Q: What does HSE give for a Br atom occupying a Se lattice site (Br_Se) (next to 1 Cu and 2 Sb) in Cu₂BaSb₂Se₆ (space group P-1) (1-in-18 replacement) (remark: doubtful: it includes the strain energy of another functional's geometry)?
A: The substitution energy is 0.2 eV.

Task: estimate the BEEF-vdW result for Sc₄AsSe₄ (space group I4/m).
Answer: energy of formation -1.6 eV per atom